compound  space group  theory  remark  energy of mixing from RbSrCl3 and KSrCl3 in the P4/mbm structure [meV/atom]
orthorhombic ordered K₀.₅Rb₀.₅SrCl₃  Cmmm  r²SCAN  doubtful: the cell and its end members may not have kept one structure  0.576